First-principles data

PBEsol gives AgLa$_2$Si$_2$ [P4/mbm, tetragonal] a density of states within about 0.4 eV of the Fermi energy of 0.624 states/eV per atom.

r2SCAN gives Y2IrNi [Fm-3m] an average volume per atom of 19.6 Å3/atom.